Calculated properties

We ran MS2 on delafossite InAgO2 [R-3m] and found that its electron band mass is 0.31 mₑ.
We ran revPBE+D3(BJ) on ordered CuGa0.5Al0.5O2 [P-3m1] (+2% strain along [0001], no Poisson relaxation) and found that its electron band mass is 0.52 mₑ.
In experiments on unstrained Ba1 O3 Ti1 (P4mm), the electron mass is 6.5 m_e. We ran mBJ on Ba1 O3 Ti1 [Pm-3m] (constrained to the PbTiO3 lattice) and found that its electron band mass is 0.75 mₑ.
We ran DFT-LDA on ordered PbSn0.5Ge0.5F4 [P4mm] (remark: doubtful) and found that its electron band mass is 1.14 mₑ.
We ran r2SCAN meta-GGA on C2 Si1 Ti1 [Cm] ((001) biaxial strain, ε∥ = +1.6%, ε⊥ = 0) (remark: doubtful) and found that its electron band mass is 0.64 mₑ.
In the lab, Si3N4 (amorphous) shows an electron mass of 0.5 m_e (film, approximate value). When willemite-II Si3N4 [I-43d] (+2% biaxial strain in the (001) plane) is calculated with GFN1-xTB (tight binding), the electron band mass is 0.74 mₑ.
When ordered Sc0.75In0.25N [R-3m] (+2.4% axial strain in the [1-100] direction) is calculated with GGA-PBE (remark: doubtful), the electron band mass is 0.43 mₑ.
We ran MS2 on ordered W0.5Mo0.5SeTe [P3m1] (+1% (0001) biaxial strain) (remark: doubtful) and found that its electron band mass is 0.58 mₑ.
When InGaS2 [R3m] is calculated with r2SCAN+D4, the electron band mass is 0.19 mₑ.
When Si3GeO8 [Pmmm] (+1.5% uniaxial strain along [100], other dimensions held) is calculated with r2SCAN meta-GGA, the electron band mass is 0.43 mₑ.
We ran GGA-PBE on ordered Ge0.5Si2.5N4 [Pm] (+3% strain along [010], no Poisson relaxation) and found that its electron band mass is 0.46 mₑ.
When cubic CsO4Cl [F-43m] (-1% axial strain in the [110] direction) is calculated with r2SCAN meta-GGA, the electron band mass is 0.56 mₑ.
When ordered InTe0.125S0.125Se0.75 [Cm] (+0.8% (100) biaxial strain) is calculated with r2SCAN meta-GGA, the electron band mass is 0.12 mₑ.
When B3 Ga1 N3 P1 [Pmm2] (at a pressure of 8 GPa) is calculated with rev-vdW-DF2 (remark: doubtful), the electron band mass is 0.57 mₑ.
When ordered SnHf0.5Zr0.5O3 [R3m] is calculated with TASK, the electron band mass is 0.44 mₑ.
When Bi2 O6 Sn1 Zn1 [Cm] is calculated with GGA-PBEsol, the electron band mass is 0.53 mₑ.
We ran PBE+D3(BJ) on ZrPtS4 [P2/m] and found that its electron band mass is 0.42 mₑ.
We ran r2SCAN+rVV10 on O4 Si1 Ti1 [C222_1] (remark: doubtful) and found that its electron band mass is 7.18 mₑ.
We ran GGA-PBEsol on ordered InSe0.25S0.75 [Pm] (remark: doubtful: the k-points may have missed a band edge, or a crossing of bands) and found that its electron band mass is 0.31 mₑ.
We ran GGA-PBE on Pb7 S6 Se1 [C2/m] (+2% strain along [001], no Poisson relaxation) (remark: doubtful) and found that its electron band mass is 0.16 mₑ.
When As2 Ga1 In2 P1 [P3m1] is calculated with r2SCAN meta-GGA, the electron band mass is 0.04 mₑ.
We ran r2SCAN meta-GGA on Al3 B5 N8 [Cm] (+1% axial strain in the [100] direction) and found that its electron band mass is 0.40 mₑ.
When La1 O8 Sc1 Ta2 [Cm] is calculated with r2SCAN meta-GGA (remark: doubtful), the electron band mass is 1.59 mₑ.
When Br1 Hg1 [I4/mmm] (applied [110]–[001] shear of +1.12%) is calculated with DFT-LDA, the electron band mass is 0.34 mₑ.